DFT results

1. h-BN in P63/mmc, Ta on B's site: r2SCAN+rVV10 with HSE06 band edges ZPL (h⁺ capture at q = 0) 3.07 eV, relaxation energy E_rel (hole capture, initial charge 0) 0.55 eV, mean energy of the phonons coupled to hole capture by a centre of charge 0 108 meV, lower limit on the Huang–Rhys factor for hole capture by a center of charge 0 5.1, crossing-point barrier for nonradiative multiphonon hole capture by the center in charge state 0 2.92 eV, spectral width of the emission at T = 300 K (h⁺ capture, initial q = 0) 0.58 eV
2. bare tungsten(110), reaction AlMe3 → AlMe2* + Me* (AlMe3 = trimethylaluminium) at a full inhibitor layer of aniline (bound by aniline → C6H6N* + ½ H2; 2.0 per nm²), less one molecule per cell,, 1.48 nm² periodic slab, gas held at 10 Pa: transition-state theory on r2SCAN+rVV10 (remark: not checked against measurements; with estimated vibrations) Arrhenius activation energy referenced to the adsorbed state at 250 °C 0.19 eV, log10 A (s⁻¹), reaction from the adsorbed state, 250 °C 13.1, decadic logarithm of the rate coefficient in s⁻¹ for reaction out of the adsorbed state at 250 °C 11.3, log kb (base 10, backward reaction, s⁻¹) at 250 °C 5.9, base-10 logarithm of the reactive sticking coefficient, 250 °C 0.0
3. Ge (Fd-3m) with Al on 3.12% of the Ge sites (1.4×10²¹ cm⁻³), periodic array of neutral dopants, at the undoped r2SCAN lattice, no spin-orbit coupling, conduction band edge taken at L: HSE06 on r2SCAN geometries (remark: not checked against measurements) rigid-band Fermi energy measured downward from the valence band edge of the dopant-free host at matched hole density 0.489 eV, electronic density of states at EF from the undoped band structure, held rigid with the same number of valence band holes 4.7e+21 per eV per cm³
4. free pair of neutral cadmium and platinum atoms, pair energy minus the sum of the isolated-atom energies, lowest state found: scalar-relativistic CCSD(T) (remark: not checked against measurements; lacks spin-orbit coupling, which matters here; less sure, as one determinant describes the pair poorly) E_int at R = 2.2 Å -0.616 eV, E_int at R = 2.4 Å -1.124 eV
5. bare β-Si3N4(0001), band of the rock of CH3 bonded to N (mixed with the rock of CH3 bonded to C; the 3rd highest in wavenumber of 3 such; 3 modes per cell) at the reacting site after the step Hf(NEtMe)4 → Hf(NEtMe)3* + NEtMe*, 1.5 nm² cell: PBEsol (remark: not checked against measurements; the product may have lower forms) IR intensity per cell with the field normal to the surface 1.1 km/mol
6. 2L MoS2 (R-type, AbA BcB → AbA CaC sliding), 1 GPa out-of-plane compression, bottom-to-top site notation, anions capitalized: LDA (remark: not checked against measurements) shear-type domain boundary energy (Frenkel-Kontorova) 1.287 eV/nm, Frenkel-Kontorova tensile soliton energy 2.071 eV/nm, tensile DW width (FK model) 4.82 nm
7. isolated slab with 5 metal-atom layers built from bulk P21/c Hf0.5Zr0.5O2 in the (010) orientation, Hf planes alternating with Zr planes, no capping or adsorbates: r2SCAN+rVV10 (remark: not checked against measurements; it may have no barrier to the lower form; only metastable) magnitude of the in-plane cation–anion polar displacement at the film center 0.043 Å, size of the out-of-plane polar shift between the cation and anion sublattices in the middle of the film 0.015 Å
8. Si(111) covered by 1 ML F (one per top Si atom), etch step ClF(g) → Cl (on the site's own Si) + F (on the site's own Si), with the surface's Si-Si (the named bond) and Si-F parted (the first reaction of ClF near the Si-Si back bond of (*Si)3SiF), A = 1.15 nm² per surface cell: HSE06-D3(BJ)//r2SCAN+rVV10 with a ωB97M-V cluster correction (remark: not checked against measurements) ΔE_ads before reaction (negative if bound) -0.10 eV, ΔE from the separated reactants to the product -4.00 eV